Simulation summary

TiVN2 (#227) / r²SCAN / density 5.67 g/cm³ / energy above competing phases 36 meV/atom / cohesive energy 6.35 eV/atom / states at Fermi level 0.27 per eV per atom
KAuO2 (#47) / r²SCAN / density 7.01 g/cm³ / energy above competing phases 6 meV/atom / cohesive energy 3.40 eV/atom [experiment: density 7.06 g/cm³ (X-ray powder diffraction)]
PrZrCl7 (P-1) / r2SCAN+rVV10 / density 2.93 g/cm³
Cu3(PO4)2 (P21/c) / r²SCAN / density 4.39 g/cm³ / energy above competing phases 42 meV/atom / cohesive energy 4.79 eV/atom
CoGaNbS4 (#6) / r2SCAN+rVV10 / density 4.34 g/cm³ / energy above competing phases 46 meV/atom / cohesive energy 4.78 eV/atom
Ta2MnC (#194) / r²SCAN / density 12.26 g/cm³ / energy above competing phases 179 meV/atom / cohesive energy 7.03 eV/atom / states at Fermi level 0.63 per eV per atom
NiPd2CuAu4 (#123) / PBEsol / density 15.64 g/cm³ / energy above competing phases 60 meV/atom / states at Fermi level 0.57 per eV per atom
Sn2SiTe6 (#162) / r2SCAN+rVV10 / density 6.07 g/cm³ / energy above competing phases 143 meV/atom / cohesive energy 3.00 eV/atom / states at Fermi level 0.51 per eV per atom